At the harmonic transition-state theory on rev-vdW-DF2 level, adsorbed CH3OH splitting into adsorbed CH3 and OH on Ru(10-15) predosed with 1.8 PhEt per nm² (1.69 nm² cell, PhEt: ethylbenzene) (remark: this method missed its lab check on clean surfaces' barriers; only an estimate, as no saddle converged) shows a lg(k_fwd/s⁻¹) at 200 °C of -2.1, a lg(k_fwd/s⁻¹) at 300 °C of 0.6, a lg(k_fwd/s⁻¹) at 400 °C of 2.5, a log10 of the reverse reaction rate per site in s⁻¹ at unit coverages and 300 °C of -11.8 and a log10(reaction probability per collision from the gas) at 300 °C, site blocking by the layer ignored of -10.1. At the harmonic transition-state theory on optB88-vdW//rev-vdW-DF2 level, the reaction CH2* → CH* + H* on Ir(100) (remark: the same calculation in rev-vdW-DF2 missed its lab check on barriers) shows a lg(k_fwd/s⁻¹) at 200 °C of 10.4, a lg(k_fwd/s⁻¹) at 300 °C of 10.9, a lg(k_fwd/s⁻¹) at 400 °C of 11.3 and a log10 of the reverse reaction rate per site in s⁻¹ at unit coverages and 300 °C of 3.9. According to harmonic transition-state theory on RPBE//rev-vdW-DF2, the surface reaction HCHO_ads → HCO_ads + H_ads on Rh(111) with 6.0 × 10¹⁴ cm⁻² of preadsorbed Cl (surface cell area 1.01 nm²) has a lg(k_fwd/s⁻¹) at 200 °C of 9.2, a lg(k_fwd/s⁻¹) at 300 °C of 9.7, a lg(k_fwd/s⁻¹) at 400 °C of 10.0 and a log10 of the reverse reaction rate per site in s⁻¹ at unit coverages and 300 °C of 7.7.